Calculated properties

Formula	Symmetry	Functional	Result
ordered GeSe₀.₇₅Te₀.₂₅	Pm, no. 6	ωB97X	calculated direct band gap 4.571 eV
LaPdAuSn₂	P4/nmm, no. 129	r²SCAN	average volume per atom 23.5 Å^3/atom